DFT results

m-hafnium(IV) oxide, Zr–vacancy complex (Zr_Hf–V_O), 4-fold Hf-coordinated O site, mean distance 2.20 Å, total magnetic moment 1 μB for q = -1 and 0 μB for q = -2
functional: HSE06 + one-dimensional multiphonon theory
remark: the spin is unsure; such values missed their lab check badly, and real capture can be far faster
direct multiphonon capture cross-section at 300 K (electron capture at charge -1): 4.8e-18 cm²
direct multiphonon capture cross-section at 150 K (electron capture at charge -1): 3.4e-19 cm²
direct multiphonon capture cross-section at 450 K (electron capture at charge -1): 1.9e-17 cm²
direct multiphonon capture coefficient at 300 K (electron capture at charge -1): 4.5e-11 cm³/s
activation energy of the capture cross-section near 300 K (electron capture at charge -1): 0.09 eV